First-principles data

## aqueous-phase conversion of [Fe(H2O)6]³⁺ to [Fe(C7H4O3)(H2O)4]⁺ by uptake of C7H4O3²⁻ and loss of 2 H2O, ligand, in any protonation state: salicylate
r2SCAN-D4/SMD//B3LYP-D4 with no outer waters results
remark: the same calculation in ωB97M-V/SMD missed its lab check; the method's mean absolute error on like measurements is 10.1 log units
log10 of the binding constant at 25 °C: 42.4

## aqueous-phase conversion of [V(H2O)6]³⁺ to [V(C2H6O7P2)(H2O)4]⁺ by uptake of C2H6O7P2²⁻ and loss of 2 H2O, ligand, in any protonation state: 1-hydroxyethane-1,1-diphosphonate
ωB97M-V/SMD//B3LYP-D4 with no outer waters results
remark: this method missed its lab check; the method's mean absolute error on like measurements is 9.3 log units
log10 of the binding constant at 25 °C: 25.1
standard Gibbs energy of reaction at 25 °C: -143.5 kJ/mol

## the aqueous equilibrium [La(H2O)9]³⁺ + Br⁻ ⇌ [LaBr(H2O)7]²⁺ + 2 H2O
PBE0-D3(BJ)/SMD//B3LYP-D4 with no outer waters results
remark: the same calculation in ωB97M-V/SMD missed its lab check; the method's mean absolute error on like measurements is 10.0 log units
log10 of the binding constant at 25 °C: 2.0

## reaction [Au(H2O)2]⁺ + Br⁻ ⇌ [AuBr(H2O)] + H2O in aqueous solution
ωB97M-V/SMD//B3LYP-D4 with no outer waters results
remark: this method missed its lab check; the method's mean absolute error on like measurements is 9.3 log units
log10 of the binding constant at 25 °C: 18.5
standard Gibbs energy of reaction at 25 °C: -105.4 kJ/mol

## reaction of [Ru(C2H4NO2)2(H2O)2]⁺ with C2H4NO2⁻ in water yielding dissolved [Ru(C2H4NO2)3] plus 2 H2O, ligand, in any protonation state: glycinate
LC-ωPBE-D3(BJ)/SMD//B3LYP-D4 with no outer waters results
remark: the same calculation in ωB97M-V/SMD missed its lab check; the method's mean absolute error on like measurements is 10.4 log units
log10 of the binding constant at 25 °C: 20.6

## aqueous-phase conversion of [Ce(H2O)8]³⁺ to [Ce(C2H6O7P2)(H2O)6]⁺ by uptake of C2H6O7P2²⁻ and loss of 2 H2O, ligand, in any protonation state: 1-hydroxyethane-1,1-diphosphonate
r2SCAN-D4/SMD//B3LYP-D4 with 12 explicit outer waters results
remark: the same calculation in ωB97M-V/SMD missed its lab check; the method's mean absolute error on like measurements is 2.9 log units; Ce's f orbital was held fixed, which can move it by several kJ/mol
log10 of the binding constant at 25 °C: 9.9

## stepwise complex formation equilibrium [GeF2(H2O)] + F⁻ ⇌ [GeF3]⁻ + H2O in aqueous medium
r2SCAN-D4/SMD//B3LYP-D4 with 12 explicit outer waters results
remark: the same calculation in ωB97M-V/SMD missed its lab check; the method's mean absolute error on like measurements is 2.9 log units
log10 of the binding constant at 25 °C: 2.0

## reaction of [Co(H3SiO4)(H2O)5]²⁺ with H3SiO4⁻ in water to give [Co(H3SiO4)2(H2O)4]⁺ and H2O, ligand, in any protonation state: silicate
ωB97M-V/SMD//B3LYP-D4 with no outer waters results
remark: this method missed its lab check; the method's mean absolute error on like measurements is 9.3 log units
log10 of the binding constant at 25 °C: 17.1
standard Gibbs energy of reaction at 25 °C: -97.9 kJ/mol

## the aqueous equilibrium [Mn(C6H4O2)(H2O)4] + C6H4O2²⁻ ⇌ [Mn(C6H4O2)2(H2O)]²⁻ + 3 H2O, ligand, in any protonation state: catecholate
r2SCAN-D4/SMD//B3LYP-D4 with 12 explicit outer waters results
remark: the same calculation in ωB97M-V/SMD missed its lab check; the method's mean absolute error on like measurements is 2.9 log units
log10 of the binding constant at 25 °C: 7.3

## ligand-exchange equilibrium [Ce(H2O)8]³⁺ + C2O4²⁻ ⇄ [Ce(C2O4)(H2O)7]⁺ + H2O in aqueous medium, ligand, in any protonation state: oxalate
PBE0-D3(BJ)/SMD//B3LYP-D4 with 12 explicit outer waters results
remark: the same calculation in ωB97M-V/SMD missed its lab check; the method's mean absolute error on like measurements is 3.3 log units
log10 of the binding constant at 25 °C: 6.9

## the aqueous equilibrium [Hg(H2O)6]²⁺ + C5H7O2⁻ ⇌ [Hg(C5H7O2)(H2O)3]⁺ + 3 H2O, ligand, in any protonation state: acetylacetonate
PBE0-D3(BJ)/SMD//B3LYP-D4 with no outer waters results
remark: the same calculation in ωB97M-V/SMD missed its lab check; the method's mean absolute error on like measurements is 10.0 log units
log10 of the binding constant at 25 °C: 22.3

## [Ru(H2O)6]²⁺ + C10H12N2O8⁴⁻ ⇌ [Ru(C10H12N2O8)(H2O)]²⁻ + 5 H2O (aq), ligand, in any protonation state: ethylenediaminetetraacetate
ωB97M-V/SMD//B3LYP-D4 with no outer waters results
remark: this method missed its lab check; the method's mean absolute error on like measurements is 9.3 log units
log10 of the binding constant at 25 °C: 53.6
standard Gibbs energy of reaction at 25 °C: -305.8 kJ/mol

## [Ti(H2O)6]³⁺(aq) + H3SiO4⁻(aq) ⇌ [Ti(H3SiO4)(H2O)5]²⁺(aq) + H2O, ligand, in any protonation state: silicate
r2SCAN-D4/SMD//B3LYP-D4 with 12 explicit outer waters results
remark: the same calculation in ωB97M-V/SMD missed its lab check; the method's mean absolute error on like measurements is 2.9 log units
log10 of the binding constant at 25 °C: 7.9

## formation of [Mn(CH2N5)2(H2O)4] from [Mn(CH2N5)(H2O)5]⁺ and CH2N5⁻ in aqueous solution with loss of H2O, ligand, in any protonation state: 5-aminotetrazolate
LC-ωPBE-D3(BJ)/SMD//B3LYP-D4 with no outer waters results
remark: the same calculation in ωB97M-V/SMD missed its lab check; the method's mean absolute error on like measurements is 10.4 log units
log10 of the binding constant at 25 °C: 4.4

## aqueous equilibrium [Ce(H2O)8]³⁺ + C4H2O4²⁻ ⇌ [Ce(C4H2O4)(H2O)8]⁺, ligand, in any protonation state: maleate
PBE0-D3(BJ)/SMD//B3LYP-D4 with 12 explicit outer waters results
remark: the same calculation in ωB97M-V/SMD missed its lab check; the method's mean absolute error on like measurements is 3.3 log units
log10 of the binding constant at 25 °C: 3.3

## association equilibrium [Fe(C6H4O2)2(H2O)2]⁻ + C6H4O2²⁻ ⇌ [Fe(C6H4O2)3]³⁻ + 2 H2O in water, ligand, in any protonation state: catecholate
PBE0-D3(BJ)/SMD//B3LYP-D4 with 12 explicit outer waters results
remark: the same calculation in ωB97M-V/SMD missed its lab check; the method's mean absolute error on like measurements is 3.3 log units
log10 of the binding constant at 25 °C: 10.8

## [Mn(H2O)6]³⁺(aq) + NO3⁻(aq) ⇌ [Mn(NO3)(H2O)5]²⁺(aq) + H2O, ligand, in any protonation state: nitrate
PBE0-D3(BJ)/SMD//B3LYP-D4 with 12 explicit outer waters results
remark: the same calculation in ωB97M-V/SMD missed its lab check; the method's mean absolute error on like measurements is 3.3 log units
log10 of the binding constant at 25 °C: 0.3

## the aqueous equilibrium [Ti(H2O)6]³⁺ + C2H4O7P2⁴⁻ ⇌ [Ti(C2H5O7P2)(OH)(H2O)3]⁻ + 2 H2O, ligand, in any protonation state: 1-hydroxyethane-1,1-diphosphonate
ωB97M-V/C-PCM//B3LYP-D4 with no outer waters results
remark: the same calculation in ωB97M-V/SMD missed its lab check
log10 of the binding constant at 25 °C: 80.0

## ligand exchange in water (C4H13N3 + [Fe(H2O)6]³⁺ ⇌ [Fe(C4H14N3)(OH)(H2O)3]³⁺ + 2 H2O), ligand, in any protonation state: diethylenetriamine
PBE0-D3(BJ)/SMD//B3LYP-D4 with 12 explicit outer waters results
remark: the same calculation in ωB97M-V/SMD missed its lab check; the method's mean absolute error on like measurements is 3.3 log units
log10 of the binding constant at 25 °C: 16.2

## aqueous equilibrium [Zn(H2PO4)2(H2O)3] + H2PO4⁻ ⇌ [Zn(H2PO4)3(H2O)3]⁻, ligand, in any protonation state: phosphate
LC-ωPBE-D3(BJ)/SMD//B3LYP-D4 with no outer waters results
remark: the same calculation in ωB97M-V/SMD missed its lab check; the method's mean absolute error on like measurements is 10.4 log units
log10 of the binding constant at 25 °C: 3.0

## the aqueous equilibrium [VO(H2O)5]²⁺ + C5H7O2⁻ ⇌ [VO(C5H7O2)(H2O)3]⁺ + 2 H2O, ligand, in any protonation state: acetylacetonate
PBE0-D3(BJ)/SMD//B3LYP-D4 with 12 explicit outer waters results
remark: the same calculation in ωB97M-V/SMD missed its lab check; the method's mean absolute error on like measurements is 3.3 log units; a structure keeps a stray imaginary mode
log10 of the binding constant at 25 °C: 15.2

## the aqueous equilibrium [CeF2(H2O)6]⁺ + F⁻ ⇌ [CeF3(H2O)4] + 2 H2O
r2SCAN-D4/SMD//B3LYP-D4 with 12 explicit outer waters results
remark: the same calculation in ωB97M-V/SMD missed its lab check; the method's mean absolute error on like measurements is 2.9 log units; Ce's f orbital was held fixed, which can move it by several kJ/mol
log10 of the binding constant at 25 °C: -1.0

## [Rh(H2O)6]³⁺(aq) + C2H2N3⁻(aq) ⇌ [Rh(C2H3N3)(OH)(H2O)4]²⁺(aq) + H2O, ligand, in any protonation state: 1,2,4-triazole
PBE0-D3(BJ)/SMD//B3LYP-D4 with no outer waters results
remark: the same calculation in ωB97M-V/SMD missed its lab check; the method's mean absolute error on like measurements is 10.0 log units
log10 of the binding constant at 25 °C: 30.0

## complex-formation equilibrium Ce(C2O4)(H2O)7⁺ + C2O4²⁻ = Ce(C2O4)2(H2O)4⁻ + 3 H2O in aqueous medium, ligand, in any protonation state: oxalate
ωB97M-V/SMD//B3LYP-D4 with no outer waters results
remark: this method missed its lab check; the method's mean absolute error on like measurements is 9.3 log units
log10 of the binding constant at 25 °C: 10.5
standard Gibbs energy of reaction at 25 °C: -60.0 kJ/mol

## reaction [NiI(H2O)5]⁺ + I⁻ ⇌ [NiI2(H2O)4] + H2O in aqueous solution
r2SCAN-D4/SMD//B3LYP-D4 with 12 explicit outer waters results
remark: the same calculation in ωB97M-V/SMD missed its lab check; the method's mean absolute error on like measurements is 2.9 log units
log10 of the binding constant at 25 °C: -2.5

## formation of [Fe(CH2N5)2(H2O)4] from [Fe(CH2N5)(H2O)5]⁺ and CH2N5⁻ in aqueous solution with loss of H2O, ligand, in any protonation state: 5-aminotetrazolate
LC-ωPBE-D3(BJ)/SMD//B3LYP-D4 with no outer waters results
remark: the same calculation in ωB97M-V/SMD missed its lab check; the method's mean absolute error on like measurements is 10.4 log units
log10 of the binding constant at 25 °C: 5.3

## complex formation step Zn(C2H3O2)2(H2O)4 + C2H3O2⁻ ⇄ Zn(C2H3O2)3(H2O)3⁻ + H2O in aqueous medium, ligand, in any protonation state: acetate
PBE0-D3(BJ)/SMD//B3LYP-D4 with no outer waters results
remark: the same calculation in ωB97M-V/SMD missed its lab check; the method's mean absolute error on like measurements is 10.0 log units
log10 of the binding constant at 25 °C: 3.3

## the aqueous equilibrium [Mo(H2O)6]³⁺ + HPO4²⁻ ⇌ [Mo(HPO4)(H2O)5]⁺ + H2O, ligand, in any protonation state: phosphate
ωB97M-V/C-PCM//B3LYP-D4 with no outer waters results
remark: the same calculation in ωB97M-V/SMD missed its lab check
log10 of the binding constant at 25 °C: 38.6

## aqueous complexation reaction [Y(H2O)8]³⁺ + Br⁻ = [YBr(H2O)7]²⁺ + H2O
LC-ωPBE-D3(BJ)/SMD//B3LYP-D4 with no outer waters results
remark: the same calculation in ωB97M-V/SMD missed its lab check; the method's mean absolute error on like measurements is 10.4 log units
log10 of the binding constant at 25 °C: 3.0

## the aqueous equilibrium [Ti(H2O)6]³⁺ + C4H4O6²⁻ ⇌ [Ti(C4H4O6)(H2O)4]⁺ + 2 H2O, ligand, in any protonation state: L-tartrate
r2SCAN-D4/SMD//B3LYP-D4 with 12 explicit outer waters results
remark: the same calculation in ωB97M-V/SMD missed its lab check; the method's mean absolute error on like measurements is 2.9 log units
log10 of the binding constant at 25 °C: 9.9

## formation of [Mn(NO3)2(H2O)4] from [Mn(NO3)(H2O)5]⁺ and NO3⁻ in aqueous solution with loss of H2O, ligand, in any protonation state: nitrate
PBE0-D3(BJ)/SMD//B3LYP-D4 with 12 explicit outer waters results
remark: the same calculation in ωB97M-V/SMD missed its lab check; the method's mean absolute error on like measurements is 3.3 log units
log10 of the binding constant at 25 °C: 2.7

## [Rh(H2O)6]³⁺(aq) + C3H3N2⁻(aq) ⇌ [Rh(C3H4N2)(OH)(H2O)4]²⁺(aq) + H2O, ligand, in any protonation state: pyrazole
ωB97M-V/SMD//B3LYP-D4 with 12 explicit outer waters plus a DLPNO-CCSD(T) correction found without them results
remark: the same calculation in ωB97M-V/SMD missed its lab check; the method's mean absolute error on like measurements is 2.3 log units
log10 of the binding constant at 25 °C: 21.8